DFT results

| crystal | space group | case | theory | remark | result | experimental value |
|---|---|---|---|---|---|---|
| TaTlF6 | Fm-3m | - | r2SCAN0 | - | magnetization M 0.0 μB/atom | - |
| chalcopyrite CuGaTe2 | I-42d | (111) surface | r2SCAN | may be polar | surface energy σ 0.5 J/m² | - |
| NiAs2O4 | P42/mbc | - | r2SCAN | - | calculated band gap 2.5 eV | - |
| Ta2La3N6 | I4/mmm | - | PBE | - | K_0 162 GPa | - |
| KSH | P21/m | - | r2SCAN | - | calculated smallest direct gap 3.88 eV | - |
| MnCu2Ba2O2Te2 | I4/mmm | - | r2SCAN | - | average volume per atom 21 A^3/atom | - |
| FeMnF6 | P21/c | - | r2SCAN+U | - | largest site-resolved magnetic moment 4.05 μB; volume magnetization μ_0M 0.00 T; energy of the lowest non-ferromagnetic order relative to the ferromagnetic state -66.5 meV per magnetic atom | - |
| VYbO4 | Cmcm | - | r2SCAN | - | E_form -3.0 eV/atom | - |
| ThGeTe | Pnma | - | r2SCAN | - | ρ 8.65 g/cm^3; energy above the convex hull of competing phases 41 meV per atom; cohesive energy 5.12 eV/atom; density of states at the Fermi level 0.15 per eV per atom | ThGeTe (tetragonal): density 8.97 g/cm³ (powder, X-ray density) |
| ThPb2Ge2O8 | P3 | - | r2SCAN | - | magnetization M 0.0 μB/atom | - |
| CuIrSc2 | Fm-3m | - | r2SCAN | - | ρ 8.58 g/cm^3; energy above the convex hull of competing phases -16 meV per atom; cohesive energy 5.51 eV/atom; density of states at the Fermi level 0.52 per eV per atom | - |
| ScNa3I6 | P-31c | - | r2SCAN+rVV10 | - | E_form -1.4 eV/atom | - |
| Pt2W3Ta11S2 | P4mm | - | r2SCAN+rVV10 | - | average volume per atom 17 A^3/atom | - |
| U3B16 | Amm2 | - | PBE | - | average volume per atom 10 A^3/atom | - |
| H5P3O5Cl4 | P1 | - | r2SCAN+D3 | - | average volume per atom 17 A^3/atom | - |
| ilmenite-type ZnGeO3 | - | - | HSE06 | - | average volume per atom 10 A^3/atom | - |
| MnCaSi | Pnma | - | r2SCAN | - | E_form -0.5 eV/atom | - |
| Dy2CdS4 | Fd-3m | - | r2SCAN | - | ρ 5.30 g/cm^3; energy above the convex hull of competing phases -1 meV per atom | density 5.28 g/cm³ (spinel, calculated from lattice parameter) |
| Cd2PtCa | Cmcm | - | r2SCAN | - | ρ 8.59 g/cm^3; energy above the convex hull of competing phases -23 meV per atom; cohesive energy 3.10 eV/atom; density of states at the Fermi level 0.48 per eV per atom | - |
| MnSiF6 | Pnn2 | - | r2SCAN+U | - | average volume per atom 12 A^3/atom | - |
| Mg4CaO5 | C2/m | - | HSE06 | - | calculated smallest direct gap 6.09 eV; ρ 3.53 g/cm^3; energy above the convex hull of competing phases 72 meV per atom | - |
| ZnSe·2H2O | Pmn21 | - | r2SCAN+D4 | - | E_form -1.0 eV/atom | - |
| Ag2TeI6 | C2 | - | r2SCAN | - | ρ 4.98 g/cm^3; energy above the convex hull of competing phases 47 meV per atom; cohesive energy 1.90 eV/atom | - |
| MoBa2O4 | Immm | - | r2SCAN+U | - | ρ 6.52 g/cm^3; energy above the convex hull of competing phases 6 meV per atom; density of states at the Fermi level 0.11 per eV per atom | - |